Computed values

compound; case; theory; mean Bader charge before the modification (surface Ge bonded to 1 F of the added atoms) [e]; mean Bader charge after the modification (surface Ge bonded to 1 F of the added atoms) [e]; mean length of the intact back bonds to Ge before the modification (surface Ge bonded to 1 F of the added atoms) [Å]; mean length of the intact back bonds to Ge after the modification (surface Ge bonded to 1 F of the added atoms) [Å]
H-terminated Ge(111) (one H per top Ge atom) with 7.2 H per nm² replaced by F; A = 1.25 nm² per surface cell; r2SCAN+rVV10; 0.31; 0.74; 2.438; 2.426